Computed values

Within PBE, LiFeSiO4 (Pc) is found to have a formation energy of -2.1 eV per atom. BC2N (No. 160) was studied in PBE, where its formation energy equals -0.3 eV per atom. thorium nitride iodide (ThNI) (No. 129) was studied in vdW-DF-cx, where its formation energy equals -1.9 eV per atom. Within r²SCAN+D4, (HClO)2(Cl2) (No. 14) is found to have a formation energy of -0.4 eV per atom.